DFT results

Within HSE06, a neutral La-on-Rh antisite in LaRhAl5 (space group P4/mmm) (28-atom cell, from the pure elements) (remark: doubtful: it includes the strain energy of another functional's geometry) is found to have a formation energy of 4.5 eV.